According to rev-vdW-DF2, the elementary step CH₃C(O)₂CHC(CH)O* + O* → CH₃C(O)₂CHC(C)O* + OH* on Ru(101̄1) has a C-H distance in the transition state (breaking bond) of 1.34 Å, a H-O distance in the transition state (forming bond) of 1.33 Å, a magnitude of the transition state's imaginary frequency (rigid slab) of 1593 cm-1, a net Bader charge on the adsorbate in the transition state of -2.49 e and a zero-point correction to the forward barrier of -0.12 eV.